First-principles data

KEr4Ge4 in Pnma was studied in r2SCAN, harmonic, where its highest zone-centre mode frequency from r²SCAN, neglecting LO–TO splitting equals 257 cm⁻¹, its r2SCAN most negative phonon frequency (0 if no imaginary modes) equals -35 cm⁻¹, its min ω_opt(Γ) (r2SCAN, < 0 if imaginary) equals 22 cm⁻¹, its highest frequency in the r²SCAN phonon dispersion equals 263 cm⁻¹ and its DFT (r2SCAN) frequency of the lowest-lying period-doubling lattice mode (imaginary taken as negative) equals -35 cm⁻¹.